We ran HSE06 ΔSCF on r2SCAN+rVV10 geometries on a C atom (in C4H12NSi; bonded to 3 H and C; one of 2 alike) of the adsorbed product of the step SiH2(NEt2)2 → SiH2(NEt2)* + NEt2* on bare w-ZnO(10-10) (adsorbed at a surface density of 0.75 × 10¹⁴ per cm²) (remark: not checked against measurements; the product may have lower forms) and found that its C 1s chemical shift with respect to C bonded to 3 H and C in BDEAS vapor is 0.19 eV.